First-principles data

We ran HSE06 on WCo3 (space group Pm-3n) and found that its calculated band gap Eg is 0.0 eV.

When BrCs2F6Fe (space group I4/mmm, no. 139) (-1.2% uniaxial strain along [110]) is calculated with r2SCAN, the calculated band gap Eg is 1.1 eV.

When AgAsLi2S3Se (space group Cm, no. 8) (-2.4% biaxial strain in the (100) plane) is calculated with HSE06, the calculated band gap Eg is 2.4 eV.

We ran r2SCAN on FeIr4 (space group C2/m, no. 12) (-1% biaxial strain in the (001) plane) and found that its calculated band gap Eg is 0.0 eV.

When Ba2Bi4CaCu4Sr (space group C2/m, no. 12) is calculated with r²SCAN+SOC, the calculated band gap Eg is 0.0 eV.

When PbMg5S4Se2 (space group P3m1) is calculated with HSE06, the calculated band gap Eg is 2.1 eV.

When C6H4F8N2O6 (space group P-1, no. 2) (-1% uniaxial strain along [100]) is calculated with HSE06+D3, the calculated band gap Eg is 6.4 eV.

We ran r²SCAN+rVV10 on molybdenum(IV) sulfide (MoS2) (space group R-3m, no. 166) and found that its calculated band gap Eg is 0.0 eV.